First-principles data

Crystal	Symmetry	Case	Method	Remark	Result
diamond cubic silicon	Fd3̄m, #227	defect pair of an antimony substitutional and a tellurium substitutional, net spin moment: 0 μB for charge +1, 1 μB for charge 0	DD-r²SCAN	it has rearranged away from the named sites; depends on the cell's size; such values missed their lab check	structural relaxation energy of the q = +1 state from the atomic positions of the q = 0 state 0.04 eV; Huang–Rhys factor in charge state +1, starting from the geometry of charge state 0 1.8; effective vibrational energy ħΩ of the charge +1 state along the +1/0 configuration coordinate 22 meV; structural relaxation energy of the q = 0 state from the atomic positions of the q = +1 state 0.03 eV; Huang–Rhys factor in charge state 0, starting from the geometry of charge state +1 1.7; effective vibrational energy ħΩ of the charge 0 state along the +1/0 configuration coordinate 21 meV
cubic zinc selenide	-	selenium on the zinc site, net spin moment: 1 μB for charge +1, 0 μB for charge 0	r2SCAN meta-GGA	such values missed their lab check	structural relaxation energy of the q = +1 state from the atomic positions of the q = 0 state 0.30 eV; Huang–Rhys factor in charge state +1, starting from the geometry of charge state 0 20; effective vibrational energy ħΩ of the charge +1 state along the +1/0 configuration coordinate 13 meV; structural relaxation energy of the q = 0 state from the atomic positions of the q = +1 state 0.49 eV; Huang–Rhys factor in charge state 0, starting from the geometry of charge state +1 31; effective vibrational energy ħΩ of the charge 0 state along the +1/0 configuration coordinate 15 meV
HfZrO4	Pc	W on Hf's site next to interstitial H, net spin 2 μB at charge -1 and 1 μB at charge -2, in a metastable form at charge -2	r2SCAN meta-GGA	from an extrapolated curve; such values missed their lab check	structural relaxation energy of the q = -2 state from the atomic positions of the q = -1 state 1.02 eV; Huang–Rhys factor in charge state -2, starting from the geometry of charge state -1 42
alpha-alumina	R3̄c, #167	defect pair of a substitutional fluorine impurity at the oxygen site and a hydrogen interstitial, total magnetic moment 1 μB for q = +3 and 0 μB for q = +2, metastable configuration at q = +3	HISS	the pair isn't bound at some charges; such values missed their lab check	structural relaxation energy of the q = +3 state from the atomic positions of the q = +2 state 1.58 eV; Huang–Rhys factor in charge state +3, starting from the geometry of charge state +2 23; effective vibrational energy ħΩ of the charge +3 state along the +3/+2 configuration coordinate 60 meV; structural relaxation energy of the q = +2 state from the atomic positions of the q = +3 state 1.74 eV; Huang–Rhys factor in charge state +2, starting from the geometry of charge state +3 24; effective vibrational energy ħΩ of the charge +2 state along the +3/+2 configuration coordinate 65 meV
beta-gallium oxide	C2/m, #12	defect pair of a substitutional magnesium impurity at the gallium site and the gallium vacancy, Ga sites with 4 O ligands, mean bond length 1.84 Å, and 6 O ligands, mean bond length 2.00 Å, net spin moment 2 μB when the charge is -2 and 1 μB when it is -3, metastable geometry at charge -3	HSE06 hybrid DFT	the pair isn't bound at some charges; its two charges lie on unlike sites; such values missed their lab check	structural relaxation energy of the q = -2 state from the atomic positions of the q = -3 state 1.24 eV; Huang–Rhys factor in charge state -2, starting from the geometry of charge state -3 30; effective vibrational energy ħΩ of the charge -2 state along the -2/-3 configuration coordinate 36 meV; structural relaxation energy of the q = -3 state from the atomic positions of the q = -2 state 1.31 eV; Huang–Rhys factor in charge state -3, starting from the geometry of charge state -2 29; effective vibrational energy ħΩ of the charge -3 state along the -2/-3 configuration coordinate 40 meV
4H-silicon carbide	P6₃mc, #186	defect pair of the carbon vacancy and a hydrogen interstitial, C(k) site, total magnetization 1 μ_B (q = 0) and 0 μ_B (q = -1)	r2SCAN meta-GGA	such values missed their lab check	structural relaxation energy of the q = 0 state from the atomic positions of the q = -1 state 0.48 eV; Huang–Rhys factor in charge state 0, starting from the geometry of charge state -1 11; effective vibrational energy ħΩ of the charge 0 state along the 0/-1 configuration coordinate 40 meV; structural relaxation energy of the q = -1 state from the atomic positions of the q = 0 state 0.39 eV; Huang–Rhys factor in charge state -1, starting from the geometry of charge state 0 8.6; effective vibrational energy ħΩ of the charge -1 state along the 0/-1 configuration coordinate 39 meV
bixbyite indium oxide	-	fluorine interstitial, net spin moment: 2 μB for charge +1, 1 μB for charge 0	HISS	the same atoms are lower as another defect; from an extrapolated curve; such values missed their lab check	structural relaxation energy of the q = +1 state from the atomic positions of the q = 0 state 1.09 eV; Huang–Rhys factor in charge state +1, starting from the geometry of charge state 0 38
hexagonal La2O3	P-3m1	C on La's site, net spin 2 μB at charge -3 and 1 μB at charge -4	DD-r²SCAN	the same atoms are lower as another defect; such values missed their lab check	structural relaxation energy of the q = -3 state from the atomic positions of the q = -4 state 1.07 eV; Huang–Rhys factor in charge state -3, starting from the geometry of charge state -4 37; effective vibrational energy ħΩ of the charge -3 state along the -3/-4 configuration coordinate 23 meV; structural relaxation energy of the q = -4 state from the atomic positions of the q = -3 state 1.05 eV; Huang–Rhys factor in charge state -4, starting from the geometry of charge state -3 34; effective vibrational energy ħΩ of the charge -4 state along the -3/-4 configuration coordinate 26 meV
ZnTe	F-43m	Cu on Zn's site, net spin 1 μB at charge 0 and 0 μB at charge -1	HSE06 hybrid DFT	from an extrapolated curve; such values missed their lab check	structural relaxation energy of the q = 0 state from the atomic positions of the q = -1 state 0.08 eV; Huang–Rhys factor in charge state 0, starting from the geometry of charge state -1 5.6
Al8SbAs7	F-43m	B on Sb's site, an ordered alloy	HSE06 hybrid DFT	may be too deep; unreliable, as a larger cell changes the relaxation energy greatly	E_rel (e⁻ capture at q = -1) 0.28 eV; average phonon energy ⟨ħω⟩ for electron trapping at a defect of charge -1 47 meV
CuAu-I ordered InGaAs2	P-4m2	Ti on Ga's site, net spin 0 μB at charge +1 and 1 μB at charge 0	HISS	a lower electronic state was found; one charge would lose its carrier to a band; such values missed their lab check	structural relaxation energy of the q = +1 state from the atomic positions of the q = 0 state 0.19 eV; Huang–Rhys factor in charge state +1, starting from the geometry of charge state 0 8.7; effective vibrational energy ħΩ of the charge +1 state along the +1/0 configuration coordinate 21 meV; structural relaxation energy of the q = 0 state from the atomic positions of the q = +1 state 0.20 eV; Huang–Rhys factor in charge state 0, starting from the geometry of charge state +1 9.0; effective vibrational energy ħΩ of the charge 0 state along the +1/0 configuration coordinate 21 meV
zincblende Si₀.₅Ge₀.₅	F4̄3m, #216	defect pair of a substitutional boron impurity at the silicon site and the silicon vacancy, chemically ordered alloy, total spin moment of 0 μ_B in the +1 charge state and 1 μ_B in the 0 charge state	DD-r²SCAN	the same atoms are lower as another defect; such values missed their lab check	structural relaxation energy of the q = +1 state from the atomic positions of the q = 0 state 0.10 eV; Huang–Rhys factor in charge state +1, starting from the geometry of charge state 0 10; effective vibrational energy ħΩ of the charge +1 state along the +1/0 configuration coordinate 10 meV; structural relaxation energy of the q = 0 state from the atomic positions of the q = +1 state 0.08 eV; Huang–Rhys factor in charge state 0, starting from the geometry of charge state +1 8.9; effective vibrational energy ħΩ of the charge 0 state along the +1/0 configuration coordinate 9 meV
anatase (titanium dioxide)	-	substitutional vanadium impurity at the titanium site, net spin moment: 1 μB for charge +2, 0 μB for charge +1	HISS	the same atoms are lower as another defect; such values missed their lab check	structural relaxation energy of the q = +2 state from the atomic positions of the q = +1 state 1.51 eV; Huang–Rhys factor in charge state +2, starting from the geometry of charge state +1 35; effective vibrational energy ħΩ of the charge +2 state along the +2/+1 configuration coordinate 39 meV; structural relaxation energy of the q = +1 state from the atomic positions of the q = +2 state 1.64 eV; Huang–Rhys factor in charge state +1, starting from the geometry of charge state +2 33; effective vibrational energy ħΩ of the charge +1 state along the +2/+1 configuration coordinate 45 meV
α-quartz SiO2	P3221	Zr on Si's site next to a vacancy of Si, net spin 1 μB at charge +1 and 0 μB at charge 0	HISS	such values missed their lab check	structural relaxation energy of the q = +1 state from the atomic positions of the q = 0 state 1.77 eV; Huang–Rhys factor in charge state +1, starting from the geometry of charge state 0 66; effective vibrational energy ħΩ of the charge +1 state along the +1/0 configuration coordinate 23 meV; structural relaxation energy of the q = 0 state from the atomic positions of the q = +1 state 2.08 eV; Huang–Rhys factor in charge state 0, starting from the geometry of charge state +1 56; effective vibrational energy ħΩ of the charge 0 state along the +1/0 configuration coordinate 33 meV
c-boron nitride	-	hydrogen interstitial, total magnetic moment 1 μB for q = 0 and 0 μB for q = -1, metastable configuration at q = -1	HSE06 hybrid DFT	such values missed their lab check	structural relaxation energy of the q = 0 state from the atomic positions of the q = -1 state 1.13 eV; Huang–Rhys factor in charge state 0, starting from the geometry of charge state -1 9.2; effective vibrational energy ħΩ of the charge 0 state along the 0/-1 configuration coordinate 118 meV; structural relaxation energy of the q = -1 state from the atomic positions of the q = 0 state 0.82 eV; Huang–Rhys factor in charge state -1, starting from the geometry of charge state 0 6.6; effective vibrational energy ħΩ of the charge -1 state along the 0/-1 configuration coordinate 119 meV
InGaZnO4	P2/m	Li on Zn's site next to N on O's site, with its cations ordered, on the O site with 2 Ga + 2 Zn neighbours at a mean 2.03 Å, net spin 1 μB at charge -1 and 0 μB at charge -2	HISS	the pair isn't bound at some charges; such values missed their lab check	structural relaxation energy of the q = -1 state from the atomic positions of the q = -2 state 1.78 eV; Huang–Rhys factor in charge state -1, starting from the geometry of charge state -2 81; effective vibrational energy ħΩ of the charge -1 state along the -1/-2 configuration coordinate 20 meV; structural relaxation energy of the q = -2 state from the atomic positions of the q = -1 state 1.28 eV; Huang–Rhys factor in charge state -2, starting from the geometry of charge state -1 52; effective vibrational energy ħΩ of the charge -2 state along the -1/-2 configuration coordinate 21 meV
rocksalt magnesium oxide	-	substitutional cobalt impurity at the magnesium site, net spin moment: 1 μB for charge +2, 0 μB for charge +1	r2SCAN meta-GGA	the spin is unsure; a lower electronic state was found; such values missed their lab check	structural relaxation energy of the q = +2 state from the atomic positions of the q = +1 state 0.84 eV; Huang–Rhys factor in charge state +2, starting from the geometry of charge state +1 11; effective vibrational energy ħΩ of the charge +2 state along the +2/+1 configuration coordinate 67 meV; structural relaxation energy of the q = +1 state from the atomic positions of the q = +2 state 0.89 eV; Huang–Rhys factor in charge state +1, starting from the geometry of charge state +2 12; effective vibrational energy ħΩ of the charge +1 state along the +2/+1 configuration coordinate 69 meV
wurtzite AlN	P63mc	Ga on Al's site next to a vacancy of Al, net spin 1 μB at charge -2 and 0 μB at charge -3, in a metastable form at charge -2	HISS	such values missed their lab check	structural relaxation energy of the q = -2 state from the atomic positions of the q = -3 state 0.86 eV; Huang–Rhys factor in charge state -2, starting from the geometry of charge state -3 16; effective vibrational energy ħΩ of the charge -2 state along the -2/-3 configuration coordinate 46 meV; structural relaxation energy of the q = -3 state from the atomic positions of the q = -2 state 0.90 eV; Huang–Rhys factor in charge state -3, starting from the geometry of charge state -2 16; effective vibrational energy ħΩ of the charge -3 state along the -2/-3 configuration coordinate 48 meV
rutile germanium dioxide	P4₂/mnm, #136	substitutional nitrogen impurity at the oxygen site, total magnetic moment 0 μB for q = +5 and 1 μB for q = +4, metastable configuration at q = +5	HISS	it has rearranged away from the named sites; the same atoms are lower as another defect; an unsure charge correction; such values missed their lab check	structural relaxation energy of the q = +5 state from the atomic positions of the q = +4 state 1.77 eV; Huang–Rhys factor in charge state +5, starting from the geometry of charge state +4 39; effective vibrational energy ħΩ of the charge +5 state along the +5/+4 configuration coordinate 41 meV; structural relaxation energy of the q = +4 state from the atomic positions of the q = +5 state 1.80 eV; Huang–Rhys factor in charge state +4, starting from the geometry of charge state +5 38; effective vibrational energy ħΩ of the charge +4 state along the +5/+4 configuration coordinate 43 meV
HfO2	Pca21	W on Hf's site, net spin 1 μB at charge -5 and 0 μB at charge -6	HSE06 hybrid DFT	one charge is never the lowest (negative U); the same atoms are lower as another defect; an unsure charge correction; such values missed their lab check	structural relaxation energy of the q = -5 state from the atomic positions of the q = -6 state 1.13 eV; Huang–Rhys factor in charge state -5, starting from the geometry of charge state -6 55; effective vibrational energy ħΩ of the charge -5 state along the -5/-6 configuration coordinate 16 meV; structural relaxation energy of the q = -6 state from the atomic positions of the q = -5 state 1.15 eV; Huang–Rhys factor in charge state -6, starting from the geometry of charge state -5 40; effective vibrational energy ħΩ of the charge -6 state along the -5/-6 configuration coordinate 23 meV
wurtzite zinc oxide	-	defect pair of a substitutional magnesium impurity at the zinc site and the oxygen vacancy, net spin moment: 1 μB for charge +1, 0 μB for charge 0	r2SCAN meta-GGA	one charge is never the lowest (negative U); the pair isn't bound at some charges; from an extrapolated curve; such values missed their lab check	structural relaxation energy of the q = +1 state from the atomic positions of the q = 0 state 0.86 eV; Huang–Rhys factor in charge state +1, starting from the geometry of charge state 0 53
cubic cadmium telluride	-	substitutional osmium impurity at the cadmium site, net spin moment: 1 μB for charge +1, 2 μB for charge 0	r2SCAN meta-GGA	the spin is unsure; such values missed their lab check	structural relaxation energy of the q = +1 state from the atomic positions of the q = 0 state 0.22 eV; Huang–Rhys factor in charge state +1, starting from the geometry of charge state 0 34; effective vibrational energy ħΩ of the charge +1 state along the +1/0 configuration coordinate 6 meV; structural relaxation energy of the q = 0 state from the atomic positions of the q = +1 state 0.21 eV; Huang–Rhys factor in charge state 0, starting from the geometry of charge state +1 32; effective vibrational energy ħΩ of the charge 0 state along the +1/0 configuration coordinate 6 meV
stibnite Sb2S3	Pnma	W on Sb's site, on the 4c site with 5 S neighbours at a mean 2.70 Å	HSE06 hybrid DFT	a charge may not be stable; unreliable, as a larger cell changes the relaxation energy greatly	E_rel (e⁻ capture at q = +2) 0.29 eV; average phonon energy ⟨ħω⟩ for electron trapping at a defect of charge +2 32 meV
α-germanium	-	defect pair of a bismuth substitutional and a sulfur substitutional, net spin moment: 0 μB for charge +1, 1 μB for charge 0	HISS	it has rearranged away from the named sites; one charge is never the lowest (negative U); such values missed their lab check	structural relaxation energy of the q = +1 state from the atomic positions of the q = 0 state 0.39 eV; Huang–Rhys factor in charge state +1, starting from the geometry of charge state 0 24; effective vibrational energy ħΩ of the charge +1 state along the +1/0 configuration coordinate 16 meV; effective vibrational energy ħΩ of the charge 0 state along the +1/0 configuration coordinate 11 meV; spectral width of the emission at T = 0 K (h⁺ capture, initial q = 0) 0.18 eV